DFT results

At the HSE06 ΔSCF on r2SCAN geometries level, Al on B's site next to C on B's site in h-BN (P63/mmc) (at the measured lattice, charge +1, atom: N with 1 C at 1.33 Å, 1 B at 1.46 Å and 1 Al at 1.80 Å, 1.3 Å from the defect) (remark: such values missed their lab check) shows a ΔBE(N 1s) vs. defect-free bulk of 1.41 eV.
At the HSE06 ΔSCF on r2SCAN+rVV10 geometries level, a B atom (bonded to 3 Cl, and to O of the surface) of intact adsorbed BCl3 on monoclinic HfO₂(001) after fluorination, with 7.6 F atoms/nm² in bridge sites (coverage 0.95 per nm²) (remark: not checked against measurements; one of several forms of this termination; the surface is metastable, as it has a lower form; partly dissociated, with a bond stretched by over 18%) shows a B 1s BE shift from B with 3 bonded Cl neighbors in BCl₃ vapor of -1.78 eV.